Simulation summary

Within RPBE, O impurity at the (101̄2) symmetric tilt boundary with [12̄10] tilt axis in hexagonal close-packed Ru (Γ = 1/0.69 atoms/nm²) (remark: the same calculation in r2SCAN missed its lab check) is found to have a segregation energy at the most stable site, relative to an interstitial site in bulk Ru (negative = favorable segregation) of -1.19 eV.
aluminum-doped tetragonal Hf₀.₅Zr₀.₅O₂ (space group P42/nmc) with Al on 12.5% of its cation sites and compensating vacancies on 3.12% of its O sites (fully relaxed Hf₁₄Zr₁₄Al₄O₆₂ supercell, one special quasi-random structure) was studied in DFT-PBEsol (remark: not checked against measurements; the tetragonal cell is distorted, and is tetragonal only on average), where its orientationally averaged ε_∞ equals 5.10.
Within DFT-HSE06, Sn on Al's site in α-Al2O3 [R-3c] (charge 0, spin 1/2, about C3 symmetry, nucleus: O with 3 Al at 1.82 to 1.93 Å and 1 Sn at 2.07 Å, 2.07 Å from the atom with the most spin, mean of 3 alike) (remark: this charge is never the stable one) is found to have a ¹⁷O HFC principal value A_ii (lowest in magnitude) of -115 MHz, an oxygen-17 hyperfine interaction tensor eigenvalue with the middle absolute value of -115 MHz, a ¹⁷O principal hyperfine coupling constant (largest in magnitude) of -181 MHz and a core contribution to the ¹⁷O Fermi contact term of 16.2 MHz.
Within harmonic transition-state theory on r²SCAN+rVV10//rev-vdW-DF2, the reaction cyclo[CH(SiI)CHCHCHCH]* → (Cp)* + SiI* on Sc/Si-terminated ScSi(010) (axes c < a < b) (remark: the same calculation in rev-vdW-DF2 missed its lab check on barriers; the program warned about an electronic state; the path may rise further; a lower path, on which other bonds change too, may exist; the barrier may be far too high, as the path may not begin at the reactant's lowest pose; only an estimate, as no saddle converged) is found to have a log10 of the backward rate constant in site⁻¹ s⁻¹ at 300 °C and unit coverages of -14.3.
An H atom (neighbours Zn at 1.60 Å (which has 3 O), Ga at 1.95 Å (4 O); nearest O at 2.46 and 2.52 Å) at an O vacancy holding one H (charge 0; as H on metal; the missing O was bonded to 2 Ga and 1 Zn; nearest metals Ga at 1.9 Å, Zn at 1.9 Å, Ga at 2.5 Å, Ga at 3.2 Å and In at 3.4 Å) in non-crystalline In–Ga–Zn oxide with [In]:[Ga]:[Zn] = 1:3:2 was studied in LAK on r²SCAN geometries (remark: a learned potential made the glass; this form is never the stable one in HSE06), where its l = 0 component of the spin population in the atom's PAW augmentation sphere equals 0.002 electrons.
Within ωB97M-V/SMD//B3LYP-D4 with no outer waters and a literature proton hydration energy, the proton dissociation step [Fe(C₅H₇O₂)(H₂O)₄]^2+ <=> [Fe(C₅H₇O₂)(OH)(H₂O)₃]^+ + H^+ in water (ligand, in any protonation state: acetylacetonate) (remark: this method missed its lab check; the method's mean absolute error on like measurements is 4.1 log units) is found to have a pKa value at 25 °C of -2.3 and a ΔG°_rxn(25 °C) of -13.3 kJ mol⁻¹.
LaRuGe [P4/nmm] (r2SCAN structure) was studied in DFT-HSE06, where its ρ₀λ product along a (constant mean free path approximation) equals 18.4 ×10⁻¹⁶ Ω m², its ρλ along the c axis at constant λ equals 13.6 ×10⁻¹⁶ Ω m² and its resistivity × mean free path (constant MFP, based on direction-averaged conductivity) equals 16.5 ×10⁻¹⁶ Ω m².
The Feᵢ defect in NiSi (nickel monosilicide) [Pnma, #62] was studied in optB86b-vdW on r²SCAN geometries (remark: not checked against measurements; it pushes an atom of Ni off its site), where its solution energy of Fe relative to bulk Fe equals 0.71 eV.
the N dopant at the O site of amorphous In-Ga-O with cation ratio In:Ga = 1:5 (former O site (4 × Ga, originally 1.89, 1.93, 2.06, 2.28 Å), E_F at CB edge, vs. 1/2 N₂ and 1/2 O₂) was studied in DFT-r2SCAN (remark: a learned potential made the glass; not checked against measurements, and a related check on crystals missed; one site in one model), where its formation energy in charge state -1 equals 3.89 eV.
Within HSE06 on r²SCAN geometries, an O atom (bonded to 1 In, 2 Ga and 1 Zn at 1.88 to 2.32 Å) in non-crystalline In–Ga–Zn oxide with [In]:[Ga]:[Zn] = 1:1:2 (sample 1, generated by quenching, no defect introduced) (remark: such values missed their lab check; a learned potential made the glass) is found to have an oxygen-17 quadrupolar coupling C_Q of -2.65 MHz.
The Oᵢ defect in GaP (gallium monophosphide) (atoms exchanged with reservoirs of the pure elements) was studied in DFT-HSE06 (remark: a lower state may be missing; not checked against measurements), where its formation energy for E_F in the middle of the band gap equals -1.12 eV, its stable charge state q at midgap E_F equals 0.00 e, its E_form at the VBM (q = 0) equals -1.12 eV and its E_form at the VBM (q = -2) equals 3.01 eV.
gaseous HfCp2Me2 (name: bis(cyclopentadienyl)dimethylhafnium) was studied in ωB97M-V without VV10//ωB97X-D3(BJ) (remark: not checked against measurements), where its mean static electronic polarizability volume α′ equals 24.6 Å3.
The reaction O-H* + SiH3(NSi2H6) → O-SiH3* + disilazane on amorphous SiO₂ surface with an OH density of 4.1 nm⁻² (1.45 nm² supercell, gas pressure 10 Pa) was studied in transition-state theory on rev-vdW-DF2//r²SCAN+rVV10 (remark: this method missed its lab check on sticking probabilities; one patch of a glass that a learned potential made; the slab has a lower form), where its log10(net TOF / s⁻¹) at 150 °C, without competing reactions equals -0.4, its log10(net TOF / s⁻¹) at 250 °C, without competing reactions equals -0.8, its log10(net TOF / s⁻¹) at 350 °C, without competing reactions equals -1.0 and its log10(net TOF / s⁻¹) at 450 °C, without competing reactions equals -1.1.
the reaction SiCl3* → SiCl2* + Cl* on Mo/Si-terminated tetragonal MoSi2(110) was studied in r²SCAN+rVV10//rev-vdW-DF2 (remark: the same calculation in rev-vdW-DF2 missed its lab check), where its E_a from the adsorbed reactant equals 0.00 eV.
SiI₄ on Si₀.₅Ge₀.₅(100)-(2×1):H, one H on every dimer atom (undissociated, 0.82 molecules/nm²) was studied in r²SCAN+rVV10 (remark: one random arrangement of the alloy), where its shortest nonbonded distance from I of the adsorbed species to H of the substrate surface equals 3.11 Å and its largest adsorption-induced change in I-Si bond length equals 0.005 Å.
Within DFT-r2SCAN, an H atom (neighbours Ga at 1.59 Å (which has 4 O), Ga at 2.12 Å (4 O), Ga at 2.14 Å (5 O); nearest O at 2.49 and 2.56 Å) at an O vacancy holding one H (charge 0; as H on metal; the missing O was bonded to 3 Ga; nearest metals Ga at 1.7 Å, Ga at 1.9 Å, Ga at 2.1 Å, Ga at 2.8 Å and Ga at 3.1 Å) in amorphous Ga2O3 (remark: a learned potential made the glass; this form is never the stable one in HSE06) is found to have a l = 0 component of the spin population in the atom's PAW augmentation sphere of 0.012 electrons.
Within rev-vdW-DF2, the splitting of surface-bound BH₂N(C(CH₃)(NCH₃))(CH₃) into surface-bound BHN(C(CH₃)(NCH₃))(CH₃) and one hydrogen adatom on the (111) face of copper (remark: not checked against measurements) is found to have an energy of reaction with all species adsorbed separately of 0.43 eV.
A C atom (bonded to 3 H and Al) of intact adsorbed AlMe3 on OH-terminated m-HfO₂(1̄11) (terminal OH: 2.3 nm⁻², bridging OH: 2.3 nm⁻²) (areal coverage of 0.76 per square nanometer) was studied in r²SCAN+rVV10, where its interatomic distance between bonded C and H atoms equals 1.10 Å, its interatomic distance between bonded C and Al atoms equals 2.00 Å and its height above the topmost non-hydrogen atom of the adsorbate-free surface equals 2.5 Å.
[Fe(C₂H₃N₃)(OH)(H₂O)₄]²⁺(aq) (octahedral, sextet, ligand bound by 1 ring N, protonated at ring N; ligand, in any protonation state: 1,2,3-triazole) was studied in ωB97M-V/SMD//B3LYP-D4 with no outer waters, where its partial charge on Fe from IAO population analysis equals 1.89 e, its intrinsic atomic orbital charge on the 1,2,3-triazole ligand equals 0.19 e, its IAO partial charge of the OH ligand equals -0.54 e, its ⟨q_IAO⟩ of the H₂O ligands equals 0.11 e, its max q_IAO(H) equals 0.448 e and its integrated spin density on Fe equals 4.30.
the product complex of the gas-phase ligand exchange Co(tmeda)Cl2 + AlH3 → CoH(tmeda)Cl + AlH2Cl (quartet; tmeda: tetramethylethylenediamine) was studied in ωB97X-D3(BJ), where its entropy difference ΔS vs. free reactants (298 K, 1 bar) equals -153.6 J/(mol K), its additional inter-reactant Co–Al bond distance equals 2.52 Å, its Mayer bond order (MBO) of the additional Co–Al bond linking the reactants equals 0.42, its additional inter-reactant Co–H bond distance equals 1.87 Å, its Mayer bond order (MBO) of the additional Co–H bond linking the reactants equals 0.28 and its Hirshfeld group charge Q of the atoms originating from the first reactant equals 0.08 e.
the transition state of the gas-phase oxidative addition Rh(MeCp) + NH3 → RhH(MeCp)(NH2) (on the triplet potential energy surface) was studied in ωB97X-D3(BJ), where its magnitude of the imaginary wavenumber equals 1088 cm-1, its Hirshfeld group charge Q of the atoms originating from the first reactant equals 0.07 e and its α minus β electron population on the first reactant's atoms equals 1.66.
Within RPBE//rev-vdW-DF2, an adlayer of Me-amd on Al-terminated RuAl(100) (1.61 nm² cell, Me-amd: N,N'-dimethylacetamidinate) (remark: not checked against measurements; at best metastable in rev-vdW-DF2; a forced packing, past saturation) is found to have an average formation energy per adsorbate at a coverage of 5.0 nm⁻², relative to gas-phase CH₄, NH₃ and H₂ of 6.21 eV.
Within transition-state theory on r²SCAN+rVV10, the reaction SiH4(g) → SiH3* + H* (dissociative adsorption) at the two atoms of one dimer (bare Si and bare Si) on otherwise hydrogen-terminated Si(001) 2x1 surface (2.36 nm² supercell) (remark: this method missed its lab check on barriers) is found to have a log10 of the reaction rate per free site in s⁻¹ from the gas at 1 Torr and 400 °C of 3.1, a log10 of the reaction rate per free site in s⁻¹ from the gas at 1 Torr and 600 °C of 3.1, a log10 of the reaction rate per free site in s⁻¹ from the gas at 1 Torr and 800 °C of 3.1, a log10 of the reaction rate per free site in s⁻¹ from the gas at 1 Torr and 1000 °C of 3.2, a lg(k/s⁻¹), adsorbed state → TS, at 400 °C of 10.5 and a lg(k/s⁻¹), adsorbed state → TS, at 600 °C of 10.8.
Within PBE0-D3(BJ)//ωB97X-D3(BJ), the ligand-exchange reaction MoF₆ + Al(N(CH₃)₂)3 → Mo(N(CH₃)₂)F₅ + Al(N(CH₃)₂)2F in the gas phase (remark: not checked against measurements) is found to have a singlet TS enthalpy at 298 K with respect to the isolated reactants (step 2 of 2) of -116.3 kJ mol⁻¹.